NiMgP(1 0 0) (P4/nmm), 9.4 Å film
functional: SCAN+rVV10
work function Φ: 4.26 eV

Ga2Pd6Sc(0 1 0) (C2/m), 9.0 Å film
functional: r²SCAN+SOC
work function Φ: 4.46 eV